DFT results

Q: What does HISS+SOC give for HfTiGe4 (space group Amm2) (+2.4% biaxial strain in the (001) plane)?
A: The density of states within about 0.2 eV of the Fermi level is 0.222 states/eV per atom, the energy relative to the unstrained cell is 15.91 meV/atom and the mean in-plane stress, positive in tension is 6.044 GPa.